## (10-10)-oriented Ba2NF surface (space group No. 166), 10.2 Å film
PET-MAD-S 1.6 (machine-learned potential) results
surface formation energy: 0.81 J m⁻²

## K2CuVS4 (space group Fddd), (100) surface, 4.0 Å film
r2SCAN+rVV10 results
remark: doubtful: it includes the strain energy of another functional's geometry
surface formation energy: 0.99 J m⁻²

## SrPd2Ge2 (strontium palladium germanide) (space group No. 139), (100)-oriented surface, 4.4 Å film
PET-OMat-S (machine-learned potential) results
surface formation energy: 0.73 J m⁻²

## Ta2MoFe (space group Fm-3m), (110) surface, 4.4 Å film
PET-OMat-S (machine-learned potential) results
surface formation energy: 2.45 J m⁻²

## SrScCuTe3 (strontium scandium copper telluride) (space group No. 11), (010)-oriented surface, 10.5 Å film
r2SCAN results
surface formation energy: 0.59 J m⁻²

## (11-20)-oriented hexagonal lanthanum oxysulfide surface, 8.0 Å film
r2SCAN results
surface formation energy: 0.99 J m⁻²

## (10-10)-oriented intermetallic Mg3VRh4 surface (space group No. 166), 5.0 Å film
rev-vdW-DF2 results
remark: doubtful: it includes the strain energy of another functional's geometry
surface formation energy: 1.99 J m⁻²

## TaVCrC2 (tantalum vanadium chromium carbide) (space group No. 160), (11-20)-oriented surface, 4.5 Å film
HSE06 results
remark: doubtful: it includes the strain energy of another functional's geometry
surface formation energy: 3.21 J m⁻²

## Sc2Ni6Si (scandium nickel silicide) (space group No. 164), (0001)-oriented surface, 10.6 Å film
r2SCAN results
surface formation energy: 1.73 J m⁻²

## (100)-oriented intermetallic Ni4Cu3Al surface (space group No. 139), 3.6 Å film
N12 results
remark: doubtful: it includes the strain energy of another functional's geometry
surface formation energy: 2.03 J m⁻²

## (100)-oriented intermetallic Mn2Ga5 surface (space group No. 127), 4.3 Å film
r2SCAN+rVV10 results
remark: doubtful: it includes the strain energy of another functional's geometry
surface formation energy: 1.34 J m⁻²

## (110)-oriented intermetallic CaMgYZn surface (space group No. 99), 5.0 Å film
HSE06 results
remark: doubtful: it includes the strain energy of another functional's geometry
surface formation energy: 0.76 J m⁻²

## (11-20)-oriented intermetallic Co3PdNi surface (space group No. 160), 8.9 Å film
PBEsol results
surface formation energy: 2.31 J m⁻²

## CaLaCuTe3 (space group P21/m), (010) surface, 8.6 Å film
MACE-MPA-0 (machine-learned potential) results
surface formation energy: 0.51 J m⁻²

## Sc2HfPd3Ge3 (scandium hafnium palladium germanide) (space group No. 38), (110)-oriented surface, 7.3 Å film
HSE06 results
remark: doubtful: it includes the strain energy of another functional's geometry
surface formation energy: 1.85 J m⁻²

## (100)-oriented gallium antimonide surface (space group No. 119), 13.6 Å film
r2SCAN results
surface formation energy: 0.44 J m⁻²